Computed values

Ru(0001) with a quarter monolayer of atomic oxygen adsorbed at hcp hollows in a (2×2) arrangement, C atom (in C3H9Si; bonded to 3 H and Si; one of 3 alike) of reacted SiMe3Cl (split into C3H9Si (on O) and Cl (on Ru)), coverage 0.99 × 10¹⁴ cm⁻²; r²SCAN ΔSCF on r²SCAN+rVV10 geometries (remark: its lab check passed, but had no case like this; other products may be lower); C 1s BE (vs. EF, one-point calibration to experiment): 283.82 eV
the gas-phase reaction IrH(CO)4 → IrH(CO)3 + CO; rev-vdW-DF2//PBE0-D3(BJ) (remark: not checked against measurements); heat of reaction, ΔH, at 298 K: 113.4 kJ/mol
CoAl intermetallic in No. 221, O at an interstitial site, ground-state configuration, O adjacent to 2 Co and 4 Al; r2SCAN (remark: run without spin, though r2SCAN would give the crystal moments); net Bader charge of oxygen: -1.65 e; O Bader volume: 9.2 Å^3
dissociative attachment of a free electron to TaF3Cl (gas phase, products TaF3⁻ and Cl); CCSD(T)//ωB97X-D3(BJ) (remark: not checked against measurements); thermochemical threshold at 0 K: 3.25 eV
amorphous Si3N4, surface groups: 4.3 NH2/nm² + 4.3 NH/nm², reaction N-H* + MoO2(acac)2 → N-MoO2(acac)* + Hacac (MoO2(acac)2 = bis(acetylacetonato)dioxomolybdenum), A = 2.33 nm², P = 10 Pa; transition-state theory on ωB97M-V//r²SCAN+rVV10 (remark: not checked against measurements; its edge-sharing tetrahedra may be unusually reactive; one patch of a glass that a learned potential made; the slab has a lower form); −kB d ln k_des/d(1/T) of the gaseous product at 250 °C: 0.73 eV; log10 k_des (k_des in s⁻¹) for the gaseous product at 250 °C: 11.3
amorphous phase of InGaZnO4 (3 K/ps quench), In atom (neighbours O at 2.09, 2.11, 2.13, 2.18 and 2.23 Å; nearest metal Zn at 2.97 Å; 2.16 Å from the defect) at an O vacancy holding one H (charge 0; as H on metal; the missing O was bonded to 3 In; nearest metals In at 2.1 Å, In at 2.1 Å, In at 2.2 Å, Zn at 2.9 Å and Ga at 3.5 Å); HSE06 on r²SCAN geometries (remark: a learned potential made the glass; it may ionize in a larger cell; this form is never the stable one in HSE06); site-projected s spin magnetisation (PAW sphere): 0.032 electrons; spin-up minus spin-down p occupancy of the atom's PAW sphere: 0.027 electrons; net spin of d character in the atom's projector augmented-wave sphere: 0.007 electrons
gas-phase dissociative ionization e⁻ + GeF4(py) → GeF3(py)⁺ + F + 2 e⁻, py: pyridine; ωB97M-V//ωB97X-D3(BJ) (remark: not checked against measurements); thermochemical threshold at 0 K: 11.43 eV
fluorinated m-HfO2(-111) at a coverage of 18.3 F atoms nm⁻², surface F atom (bonded to 2 Hf; 0.3 Å below the adsorbate-free surface's top heavy atom; one of 2 alike) beside intact adsorbed acetylacetone (enol), coverage 0.76 × 10¹⁴ cm⁻²; r²SCAN ΔSCF on r²SCAN+rVV10 geometries (remark: its lab check passed, but had no case like this; the surface is metastable, as it has a lower form; a bond of the surface opens); F 1s core-level binding energy (CLBE, from the surface's pre-adsorption vacuum level, aligned to one measured peak): 692.09 eV